Simulation summary

cubic potassium fluorosilicate(111) (space group Fm-3m, #225), K-terminated, with 3 F beneath by DFT (r2SCAN) → outward relaxation of surface K atoms relative to the slab center -0.13 Å
monoclinic Fr2ZrW3O12 (space group C2, #5), Pm_Zr, in the growth that favours it most by r²SCAN with HSE06 band edges → defect formation energy of the +2 charge state for E_F at the valence band edge -0.32 eV, defect formation energy of the +1 charge state for E_F at the valence band edge 0.94 eV, defect formation energy of the -1 charge state for E_F at the valence band edge 3.54 eV
orthorhombic Ba4TeSe2S(001) (space group Imma, #74), Ba2SeS-terminated, with Ba2TeSe beneath, from the bulk band edges by r²SCAN+rVV10 → electron affinity 2.09 eV
scheelite-type LuVO4 (space group I41/a), interstitial Lu by r²SCAN with HSE06 band edges → (3+/2+) triple donor level above the valence band 2.57 eV, (3+/2+) triple donor level below the conduction band 1.60 eV, (+/0) donor level above the valence band 3.29 eV, (+/0) donor level below the conduction band 0.88 eV
cubic magnesium phosphide (space group Ia-3, #206), S_P, site 24d at 0.27 0 0.25 by hybrid DFT (HSE06) → (+/0) donor level above the valence band 2.20 eV, (+/0) donor level below the conduction band 0.04 eV
bulk 2H-molybdenum disulphide, O diffusing interstitially, net charge 0 by hybrid DFT (HSE06) → (0 0 1) in-plane migration barrier 1.86 eV
cubic scandia (space group Ia-3, #206), (N_O–Al_Sc) defect complex by hybrid DFT (HSE06) → (2+/0) transition level above the valence band 2.12 eV, (2+/0) transition level below the conduction band 3.57 eV, (0/-) acceptor level above the valence band 2.45 eV, (0/-) acceptor level below the conduction band 3.25 eV
LaZn2Al (space group Cmcm), (110) surface, ending in La over Al by DFT (r2SCAN) → mean in-plane tensile surface stress 1.8 N/m
Al0.5Rh1.5O3 (space group R-3c), random alloy by DFT (r2SCAN) → average first-neighbour Al–O interatomic distance 1.95 Å, average first-neighbour Rh–O interatomic distance 2.05 Å
rhombohedral Y3ZrO6(01-12) (space group R-3, #148), YO2-terminated, with Y beneath by DFT (r2SCAN) → outward relaxation of surface Y atoms relative to the slab center 0.27 Å
monoclinic tin(II) monofluorophosphate (space group P2_1/c, #14), O_F by r²SCAN+rVV10 with HSE06 band edges → unpaired electron count at charge +1 0.00, unpaired electron count at charge 0 1, unpaired electron count at charge -1 0.00
monoclinic HZO (space group Pc, #7), (Sr_Hf–Sr_Hf) defect complex, an ordered alloy by hybrid DFT (HSE06) (remark: the host may rearrange around Sr_Hf–Sr_Hf(+1); a lower state of Sr_Hf–Sr_Hf(+1) may be missing; the host may rearrange around Sr_Hf(+1)) → E_b ((Sr_Hf–Sr_Hf)^+ from Sr_Hf^0 + Sr_Hf^+, positive if bound) 0.76 eV